monoclinic Au10NiPb3O12 in C2, no. 5 | r2SCAN | max. atomic spin moment ms: 1.640 μB
tetragonal EuY2S4 in I-42d, no. 122 | PBE+U | max. atomic spin moment ms: 6.710 μB
Cs2RuCl6 in Fm-3m | PBE | max. atomic spin moment ms: 1.230 μB
rock-salt VO in Fm-3m, no. 225, (110) plane strained biaxially by +3% | PBEsol+U | max. atomic spin moment ms: 2.384 μB
RbSr2V3O10 in P4/mmm | PBE+U | max. atomic spin moment ms: 0.000 μB
orthorhombic Gd3Mn4Co7B4 in Cmmm, no. 65 | PBE+U | max. atomic spin moment ms: 7.040 μB
Pb2TiTaO6 in P4/mmm, +1% uniaxial strain along [100], other dimensions held | PBEsol (remark: doubtful) | max. atomic spin moment ms: 0.358 μB
rhombohedral Mn2CoNiSb2 in R3m, no. 160, (11-20) plane strained biaxially by -1.6% | PBE | max. atomic spin moment ms: 3.457 μB | E_strained − E_unstrained: 5.567 meV/atom | average in-plane stress (tensile positive): -3.376 GPa